Formula & Space group & Method & Result \\
\hline
tetragonal Na$_2$LiPO$_4$ & I$\bar{4}$2m, no. 121 & MACE-MPA-0 (machine-learned potential) & Hill shear modulus 24.26 GPa; isotropic Young's modulus in the Voigt–Reuss–Hill (VRH) scheme 63.96 GPa; elastic stiffness constant C$_{11}$ 78.04 GPa; elastic stiffness constant C$_{12}$ 36.79 GPa; elastic stiffness constant C$_{13}$ 48.23 GPa; elastic stiffness constant C$_{33}$ 124.0 GPa \\
SrCaAuBi & F-43m & MACE-MPA-0 (machine-learned potential) & Hill shear modulus 16.29 GPa; isotropic Young's modulus in the Voigt–Reuss–Hill (VRH) scheme 42.30 GPa; elastic stiffness constant C$_{11}$ 69.01 GPa; elastic stiffness constant C$_{12}$ 17.88 GPa; elastic stiffness constant C$_{44}$ 11.96 GPa; ν$_H$ 0.298 \\
triclinic ordered Sr$_{1.5}$Ca$_{2.5}$RuN$_4$ & P1, no. 1 & SevenNet-0 (machine-learned potential) & Hill shear modulus 17.54 GPa; isotropic Young's modulus in the Voigt–Reuss–Hill (VRH) scheme 46.50 GPa; highest phonon frequency at q = 0 for the cell used in the calculation 612.4 cm^-1; ν$_H$ 0.326; longitudinal wave speed c$_L$ in a polycrystal 4.014 km/s; S-wave velocity of the polycrystalline material 2.040 km/s \\
chalcopyrite ZnSiSb$_2$ & - & PET-MAD-S 1.6 (machine-learned potential) & Hill shear modulus 30.42 GPa; isotropic Young's modulus in the Voigt–Reuss–Hill (VRH) scheme 77.13 GPa; elastic stiffness constant C$_{11}$ 81.87 GPa; elastic stiffness constant C$_{12}$ 41.83 GPa; elastic stiffness constant C$_{13}$ 42.00 GPa; elastic stiffness constant C$_{33}$ 83.00 GPa \\
monoclinic ordered Ba$_{0.25}$Sr$_{0.75}$AgP$_{0.5}$As$_{0.5}$ & Cm, no. 8 & PET-OMat-S (machine-learned potential) & Hill shear modulus 30.49 GPa; isotropic Young's modulus in the Voigt–Reuss–Hill (VRH) scheme 76.32 GPa; highest phonon frequency at q = 0 for the cell used in the calculation 254.8 cm^-1; Sr$_2$Ag$_2$PAs–Ba$_2$Ag$_2$PAs mixing energy (P$\bar{6}$m2 endmembers as reference) 3.707 meV/atom; ν$_H$ 0.251; longitudinal wave speed c$_L$ in a polycrystal 4.022 km/s \\
triclinic Ag$_2$HgPbS$_2$TeSe & P1, no. 1 & MACE-MPA-0 (machine-learned potential) & Hill shear modulus 7.48 GPa; isotropic Young's modulus in the Voigt–Reuss–Hill (VRH) scheme 21.12 GPa; ν$_H$ 0.413; longitudinal wave speed c$_L$ in a polycrystal 2.816 km/s; S-wave velocity of the polycrystalline material 1.087 km/s; Debye temperature from elastic constants 119.0 K \\
GaB3N3As & P3m1 & HSE06 & Hill shear modulus 138.7 GPa; isotropic Young's modulus in the Voigt–Reuss–Hill (VRH) scheme 346.1 GPa; elastic stiffness constant C$_{11}$ 388.3 GPa; elastic stiffness constant C$_{12}$ 162.1 GPa; elastic stiffness constant C$_{13}$ 82.03 GPa; elastic stiffness constant C$_{33}$ 649.6 GPa \\
rhombohedral ordered Cd$_{0.8}$Zn$_{0.2}$S$_{0.2}$Se$_{0.8}$ & R3m, no. 160 & MACE-MPA-0 (machine-learned potential) & Hill shear modulus 14.50 GPa; isotropic Young's modulus in the Voigt–Reuss–Hill (VRH) scheme 39.20 GPa; elastic stiffness constant C$_{11}$ 66.92 GPa; elastic stiffness constant C$_{12}$ 32.94 GPa; elastic stiffness constant C$_{13}$ 29.50 GPa; elastic stiffness constant C$_{33}$ 78.37 GPa \\
rhombohedral Sc$_2$GeS$_4$ & R$\bar{3}$m, no. 166 & MACE-MPA-0+D3(BJ) (machine-learned potential) & Hill shear modulus 5.36 GPa; isotropic Young's modulus in the Voigt–Reuss–Hill (VRH) scheme 15.32 GPa; elastic stiffness constant C$_{11}$ 63.98 GPa; elastic stiffness constant C$_{12}$ 36.19 GPa; elastic stiffness constant C$_{13}$ 21.32 GPa; elastic stiffness constant C$_{33}$ 47.59 GPa \\
monoclinic ScTeSe & Cm, no. 8 & PET-MAD-S 1.6 (machine-learned potential) & Hill shear modulus 21.76 GPa; isotropic Young's modulus in the Voigt–Reuss–Hill (VRH) scheme 57.20 GPa; ν$_H$ 0.314; longitudinal wave speed c$_L$ in a polycrystal 3.754 km/s; S-wave velocity of the polycrystalline material 1.953 km/s; Debye temperature from elastic constants 224.3 K \\
Rb3WO3F3 & R3 & PET-MAD-S 1.6 (machine-learned potential) & Hill shear modulus 11.37 GPa; isotropic Young's modulus in the Voigt–Reuss–Hill (VRH) scheme 30.85 GPa; elastic stiffness constant C$_{11}$ 56.39 GPa; elastic stiffness constant C$_{12}$ 33.74 GPa; elastic stiffness constant C$_{13}$ 26.17 GPa; elastic stiffness constant C$_{33}$ 43.40 GPa \\
rhombohedral ThOsH$_6$ & R$\bar{3}$m, no. 166 & PBEsol & Hill shear modulus 65.16 GPa; isotropic Young's modulus in the Voigt–Reuss–Hill (VRH) scheme 163.6 GPa; elastic stiffness constant C$_{11}$ 235.7 GPa; elastic stiffness constant C$_{12}$ 69.33 GPa; elastic stiffness constant C$_{13}$ 64.84 GPa \\
triclinic MgBePb$_2$P$_2$As$_2$ & P1, no. 1 & SG4 & Hill shear modulus 25.30 GPa; isotropic Young's modulus in the Voigt–Reuss–Hill (VRH) scheme 66.12 GPa; highest phonon frequency at q = 0 for the cell used in the calculation 573.4 cm^-1; ν$_H$ 0.306; longitudinal wave speed c$_L$ in a polycrystal 4.008 km/s; S-wave velocity of the polycrystalline material 2.117 km/s \\
rhombohedral GeNb$_3$C$_3$Sn & R3m, no. 160 & PET-OMAD-S (machine-learned potential) & Hill shear modulus 29.57 GPa; isotropic Young's modulus in the Voigt–Reuss–Hill (VRH) scheme 83.16 GPa; elastic stiffness constant C$_{11}$ 192.4 GPa; elastic stiffness constant C$_{12}$ 103.7 GPa; elastic stiffness constant C$_{13}$ 121.4 GPa; elastic stiffness constant C$_{33}$ 277.8 GPa \\
orthorhombic PbGe$_2$Si$_5$ & Pmm2, no. 25 & PBEsol & Hill shear modulus 44.92 GPa; isotropic Young's modulus in the Voigt–Reuss–Hill (VRH) scheme 111.9 GPa; ν$_H$ 0.246; longitudinal wave speed c$_L$ in a polycrystal 5.438 km/s; S-wave velocity of the polycrystalline material 3.157 km/s; Debye temperature from elastic constants 368.4 K \\
tetragonal ordered LiIn$_{0.5}$Ga$_{0.5}$S$_2$ & I$\bar{4}$, no. 82 & MACE-MPA-0 (machine-learned potential) & Hill shear modulus 21.79 GPa; isotropic Young's modulus in the Voigt–Reuss–Hill (VRH) scheme 55.56 GPa; elastic stiffness constant C$_{11}$ 59.45 GPa; elastic stiffness constant C$_{12}$ 27.21 GPa; elastic stiffness constant C$_{13}$ 34.93 GPa; elastic stiffness constant C$_{33}$ 58.23 GPa \\